Calculated properties

DFT (r2SCAN) run on Ba₂EuSb₂ in P3̄m1 finished: single-crystal elastic constant C44 = 16.00 GPa, largest on-site spin moment = 6.617 μ_B, Poisson's ratio (Voigt–Reuss–Hill average) = 0.320, longitudinal sound velocity v_l (polycrystalline) = 2.857 km s⁻¹, polycrystalline shear wave velocity = 1.471 km s⁻¹, Θ_D (elastic) = 140.8 K
DFT (LDA) run on Ti2Mn2Ni2GaAl in P-4m2 finished: single-crystal elastic constant C44 = 106.0 GPa, Poisson's ratio (Voigt–Reuss–Hill average) = 0.296, longitudinal sound velocity v_l (polycrystalline) = 6.759 km s⁻¹, polycrystalline shear wave velocity = 3.640 km s⁻¹, Θ_D (elastic) = 530.8 K
PET-OMat-S (machine-learned potential) run on LiFeC₂O₆ in R3̄ (remark: not the ground state) finished: single-crystal elastic constant C44 = 20.04 GPa, Poisson's ratio (Voigt–Reuss–Hill average) = 0.255, longitudinal sound velocity v_l (polycrystalline) = 6.361 km s⁻¹, polycrystalline shear wave velocity = 3.649 km s⁻¹, Θ_D (elastic) = 566.8 K
MACE-MPA-0 (machine-learned potential) run on Mg₇Se₅Te₂ in R3m finished: single-crystal elastic constant C44 = 13.60 GPa, Poisson's ratio (Voigt–Reuss–Hill average) = 0.341, longitudinal sound velocity v_l (polycrystalline) = 4.500 km s⁻¹, polycrystalline shear wave velocity = 2.213 km s⁻¹, Θ_D (elastic) = 240.7 K
PET-OMAD-S (machine-learned potential) run on BeHgSiSe₄ in I4̄, same cell size and shape as BeHgGeSe₄ finished: single-crystal elastic constant C44 = 32.33 GPa, Poisson's ratio (Voigt–Reuss–Hill average) = 0.240, longitudinal sound velocity v_l (polycrystalline) = 3.555 km s⁻¹, polycrystalline shear wave velocity = 2.078 km s⁻¹, Θ_D (elastic) = 239.8 K
SevenNet-0 (machine-learned potential) run on Ti₆ZnBi₂ in P6̄2m finished: single-crystal elastic constant C44 = 41.95 GPa, Poisson's ratio (Voigt–Reuss–Hill average) = 0.381, longitudinal sound velocity v_l (polycrystalline) = 4.461 km s⁻¹, polycrystalline shear wave velocity = 1.958 km s⁻¹, Θ_D (elastic) = 246.8 K
MACE-MPA-0 (machine-learned potential) run on La₂Rh₄PdBi₃ in P4̄m2 finished: single-crystal elastic constant C44 = 21.29 GPa, Poisson's ratio (Voigt–Reuss–Hill average) = 0.397, longitudinal sound velocity v_l (polycrystalline) = 3.316 km s⁻¹, polycrystalline shear wave velocity = 1.371 km s⁻¹, Θ_D (elastic) = 163.7 K
DFT (LDA) run on PuSi3 in Pm-3m (remark: not the ground state) finished: single-crystal elastic constant C44 = 99.40 GPa, largest on-site spin moment = 3.869 μ_B, Poisson's ratio (Voigt–Reuss–Hill average) = 0.179, longitudinal sound velocity v_l (polycrystalline) = 5.253 km s⁻¹, polycrystalline shear wave velocity = 3.283 km s⁻¹, Θ_D (elastic) = 432.2 K
PET-OMat-S (machine-learned potential) run on FeAu₉Zn₂ in P4/mmm finished: single-crystal elastic constant C44 = 23.63 GPa, Poisson's ratio (Voigt–Reuss–Hill average) = 0.438, longitudinal sound velocity v_l (polycrystalline) = 3.051 km s⁻¹, polycrystalline shear wave velocity = 1.016 km s⁻¹, Θ_D (elastic) = 133.6 K
CHGNet 0.3.0 (machine-learned potential) run on Ba₃MnBi₂O₉ in P3̄m1 finished: single-crystal elastic constant C44 = 40.38 GPa, Poisson's ratio (Voigt–Reuss–Hill average) = 0.330, longitudinal sound velocity v_l (polycrystalline) = 4.673 km s⁻¹, polycrystalline shear wave velocity = 2.356 km s⁻¹, Θ_D (elastic) = 314.2 K
MACE-MPA-0 (machine-learned potential) run on CdMgTiSe₄ in I4̄ finished: single-crystal elastic constant C44 = 12.58 GPa, Poisson's ratio (Voigt–Reuss–Hill average) = 0.246, longitudinal sound velocity v_l (polycrystalline) = 2.986 km s⁻¹, polycrystalline shear wave velocity = 1.732 km s⁻¹, Θ_D (elastic) = 186.3 K
MACE-MPA-0 (machine-learned potential) run on CoNiP in P4/nmm finished: single-crystal elastic constant C44 = 68.62 GPa, Poisson's ratio (Voigt–Reuss–Hill average) = 0.346, longitudinal sound velocity v_l (polycrystalline) = 6.438 km s⁻¹, polycrystalline shear wave velocity = 3.127 km s⁻¹, Θ_D (elastic) = 472.2 K
MACE-MPA-0 (machine-learned potential) run on Mn2Pt3Ni5 in P4/mmm finished: single-crystal elastic constant C44 = 108.9 GPa, Poisson's ratio (Voigt–Reuss–Hill average) = 0.324, longitudinal sound velocity v_l (polycrystalline) = 4.743 km s⁻¹, polycrystalline shear wave velocity = 2.419 km s⁻¹, Θ_D (elastic) = 343.2 K
PET-OMat-S (machine-learned potential) run on VMoP₂ in P6₃/mmc, same cell size and shape as MnMoP₂ finished: single-crystal elastic constant C44 = 217.3 GPa, Poisson's ratio (Voigt–Reuss–Hill average) = 0.278, longitudinal sound velocity v_l (polycrystalline) = 7.433 km s⁻¹, polycrystalline shear wave velocity = 4.123 km s⁻¹, Θ_D (elastic) = 573.7 K
PET-MAD-S 1.6 (machine-learned potential) run on ZrPo in P6₃/mmc finished: single-crystal elastic constant C44 = 37.87 GPa, Poisson's ratio (Voigt–Reuss–Hill average) = 0.295, longitudinal sound velocity v_l (polycrystalline) = 3.692 km s⁻¹, polycrystalline shear wave velocity = 1.991 km s⁻¹, Θ_D (elastic) = 221.5 K
GFN1-xTB (tight binding) run on Sn₃Si₄Ge₇ in R3m, R3m ordering, 29% unlike pairs finished: single-crystal elastic constant C44 = 25.14 GPa, Poisson's ratio (Voigt–Reuss–Hill average) = 0.313, H_V (empirical estimate) = 4.290 GPa, longitudinal sound velocity v_l (polycrystalline) = 4.755 km s⁻¹, polycrystalline shear wave velocity = 2.481 km s⁻¹, Θ_D (elastic) = 282.2 K
MACE-MPA-0 (machine-learned potential) run on WPt₆Sn in P4/mmm finished: single-crystal elastic constant C44 = 42.15 GPa, Poisson's ratio (Voigt–Reuss–Hill average) = 0.386, longitudinal sound velocity v_l (polycrystalline) = 3.882 km s⁻¹, polycrystalline shear wave velocity = 1.672 km s⁻¹, Θ_D (elastic) = 221.7 K
PET-MAD-S 1.6 (machine-learned potential) run on TaTi₃Bi₂P₂ in P3m1 finished: single-crystal elastic constant C44 = 97.63 GPa, Poisson's ratio (Voigt–Reuss–Hill average) = 0.253, longitudinal sound velocity v_l (polycrystalline) = 4.818 km s⁻¹, polycrystalline shear wave velocity = 2.771 km s⁻¹, Θ_D (elastic) = 344.8 K
SevenNet-0 (machine-learned potential) run on Sr₆CTeCl₆ in P4/mmm finished: single-crystal elastic constant C44 = 10.78 GPa, Poisson's ratio (Voigt–Reuss–Hill average) = 0.293, longitudinal sound velocity v_l (polycrystalline) = 4.315 km s⁻¹, polycrystalline shear wave velocity = 2.334 km s⁻¹, Θ_D (elastic) = 245.3 K
PET-OMat-S (machine-learned potential) run on NaIBr₂ in R3̄m finished: single-crystal elastic constant C44 = 1.36 GPa, Poisson's ratio (Voigt–Reuss–Hill average) = 0.394
PET-OMat-S (machine-learned potential) run on Sc₃Au₂Hg in P4/mmm finished: single-crystal elastic constant C44 = 43.83 GPa, Poisson's ratio (Voigt–Reuss–Hill average) = 0.332, longitudinal sound velocity v_l (polycrystalline) = 3.700 km s⁻¹, polycrystalline shear wave velocity = 1.857 km s⁻¹, Θ_D (elastic) = 226.8 K
GFN1-xTB (tight binding) run on In7P5As2 in I-4m2 finished: single-crystal elastic constant C44 = 26.50 GPa, Poisson's ratio (Voigt–Reuss–Hill average) = 0.348, H_V (empirical estimate) = 3.216 GPa, longitudinal sound velocity v_l (polycrystalline) = 4.334 km s⁻¹, polycrystalline shear wave velocity = 2.091 km s⁻¹, Θ_D (elastic) = 233.3 K
MACE-MPA-0 (machine-learned potential) run on Cd5HgS5Te in P3m1 finished: single-crystal elastic constant C44 = 12.05 GPa, Poisson's ratio (Voigt–Reuss–Hill average) = 0.361, longitudinal sound velocity v_l (polycrystalline) = 3.490 km s⁻¹, polycrystalline shear wave velocity = 1.629 km s⁻¹, Θ_D (elastic) = 179.7 K
DFT (r2SCAN) run on Hg₃Cd₃SSe₅ in P3m1 finished: single-crystal elastic constant C44 = 11.89 GPa, Poisson's ratio (Voigt–Reuss–Hill average) = 0.376, longitudinal sound velocity v_l (polycrystalline) = 3.278 km s⁻¹, polycrystalline shear wave velocity = 1.460 km s⁻¹, Θ_D (elastic) = 160.2 K